## LaFe3Si2 [P6/mmm], (0001) biaxial strain, ε∥ = +2.4%, ε⊥ = 0
DFT (PBE) results
average nearest-neighbor distance: 2.544 Å
shortest La nearest-neighbour distance: 3.136 Å
maximum first-shell bond length around lanthanum: 3.287 Å

## WSbI [P-6m2], on the lattice of WAsI
rev-vdW-DF2 results
average nearest-neighbor distance: 2.733 Å
average distance from the Sb site to its 3 nearest neighbors: 2.707 Å

## InAlP2 [R3m], in the unit cell of GaAlP2
DFT (PBE) results
average nearest-neighbor distance: 2.337 Å
average distance from the In site to its 4 nearest neighbors: 2.448 Å

## CdSnAl4O8 [C2/m], in the unit cell of MgSnAl4O8
DFT (PBEsol) results
average nearest-neighbor distance: 1.875 Å
average distance from the Cd site to its 6 nearest neighbors: 2.213 Å

## MoReSe4, 2D slab, in the unit cell of MoReS4
DFT (PBEsol) results
average nearest-neighbor distance: 2.495 Å
separation of the outermost nuclei along the surface normal: 3.671 Å
average distance from the Se site to its 3 nearest neighbors: 2.510 Å

## TiSSe, 2D slab
DFT (PBEsol) results
average nearest-neighbor distance: 2.435 Å
separation of the outermost nuclei along the surface normal: 3.192 Å
a: 3.404 Å
unit-cell edge length b: 17.71 Å
average distance from the Ti site to its 6 nearest neighbors: 2.468 Å

## MnF2 [P42/mnm], on the lattice of FeF2
DFT (PBEsol) results
average nearest-neighbor distance: 2.007 Å
average distance from the Mn site to its 6 nearest neighbors: 2.065 Å

## hafnium germanate [P4/mmm], in the unit cell of HfSnO4
r2SCAN meta-GGA results
average nearest-neighbor distance: 2.178 Å
average distance from the Ge site to its 8 nearest neighbors: 2.171 Å